compound & symmetry & system & method & remark & isotropic ¹³C hyperfine coupling a [MHz] & axial ¹³C hyperfine coupling b (A∥ = a + 2b) [MHz] \\
\hline
3C-SiC & F-43m & silicon–carbon divacancy (v_Si–v_C), 3C polytype, charge +1, spin 3/2, about C3v symmetry, nucleus: C with 4 Si at 1.88 to 1.89 Å, 2.92 Å from the atom with the most spin, mean of 3 alike & r2SCAN on HSE06 geometries & a state with opposed spins is lower; not HSE06's ground state; in a test radical the isotropic part was over 25% off the all-electron value & 6.80 & 1.65 \\